Simulation summary

1. InGaZnO4 with an amorphous structure, Zn atom (bonded to 4 O at 1.93 to 2.03 Å), defect-free, quenched sample 5: HSE06 on r2SCAN geometries (remark: such values missed their lab check; a learned potential made the glass) ⁶⁷Zn quadrupole coupling C_Q (eQV_zz/h) -21.8 MHz